Calculated properties

With DFT-PBEsol, we obtain for a (110)-oriented surface of Co5Pd intermetallic (P4/mmm, No. 123) (slab thickness = 5.4 Å) a specific surface energy of 2.6 J m-2.